First-principles data

tetragonal Cu1 In3 La12 (No. 123) / r²SCAN / 5d-projected local density of states at the Fermi level per eV per lanthanum atom: 1.18 / 4f-projected local density of states at the Fermi level per eV per lanthanum atom: 0.11 / 3d-projected local density of states at the Fermi level per eV per copper atom: 0.18 / 5s-projected local density of states at the Fermi level per eV per indium atom: 0.012 / 5p-projected local density of states at the Fermi level per eV per indium atom: 0.50